DFT results

1. Al5As4Sb (R3m), (11-20) surface, 8.2 Å film: revPBE+D3(BJ) electron affinity (EA) 4.21 eV
2. (010) GeSiAs<sub>2</sub>O surface (Cc), 12.7 Å film: AM05 electron affinity (EA) 4.21 eV
3. LaScTe3 (P3m1), sheet, 1 layer: DFT (LDA) (remark: doubtful) electron affinity (EA) 4.50 eV
4. (100) beta-NaFeO2-type zinc germanium dinitride surface, 8.2 Å film: DFT (PBEsol) electron affinity (EA) 4.49 eV
5. (010) PbSn<sub>2</sub>O<sub>3</sub> surface (P2<sub>1</sub>/m), 5.9 Å film: HSE06@PBE electron affinity (EA) 3.38 eV
6. α-PbO2-type SnO2 (Pbcn), (001) surface, 10.6 Å film: PW91 electron affinity (EA) 6.87 eV; vs expt.: SnO2 (P42/mnm): electron affinity = 4.8 eV
7. InAlPSb (R3m), (11-20) surface, 8.4 Å film: DFT (LDA) electron affinity (EA) 4.28 eV
8. silicon dioxide (SiO<sub>2</sub>) (P2<sub>1</sub>), (100) face, 13.1 Å film: HSE06@PBE electron affinity (EA) 4.22 eV; vs expt.: SiO2 (amorphous): electron affinity = 0.9 eV (300 K, approximate)